Calculated properties

According to r2SCAN+rVV10, As2Ba3Ca2Te2 [R-3m, no. 166] has an E_form of -1.7 eV per atom. At the r2SCAN+rVV10 level, GeMgO6Te [P4_2nm, no. 102] shows an E_form of -1.9 eV per atom. According to r2SCAN, In7O12Sc [R-3, no. 148] has an E_form of -2.1 eV per atom. At the r2SCAN level, Ba3NaS3Si [Pban, no. 50] shows an E_form of -1.8 eV per atom. At the r2SCAN level, Al7C7NaY2 [P6_3/mmc, no. 194] shows an E_form of -0.3 eV per atom. According to r2SCAN+rVV10, C31F96P2S15 [P1, no. 1] has an E_form of -1.2 eV per atom. According to r2SCAN, YMg2Ni [Cmcm] has an E_form of -0.2 eV per atom. According to r2SCAN, NbSi2N4 [P-6m2] has an E_form of -1.1 eV per atom.